Computed values

1. single Na atom on freestanding monolayer 1H-TaS₂ with an O_S substitutional defect in the upper face, adsorption site on approach from below: rev-vdW-DF2 QTAIM charge of Na 0.89 e, Hirshfeld spin population of Na, N↑ − N↓ 0.00 μ_B, total magnetisation 0 μ_B, shortest Na–S distance d_min 2.73 Å
2. one Na atom on free-standing 1L 1H-MoS₂ with a 21.8°-misoriented 5-7 tilt boundary with S-S bonds, adsorbed state, relaxed: r2SCAN+rVV10 QTAIM charge of Na 0.91 e, shortest Na–S distance d_min 2.77 Å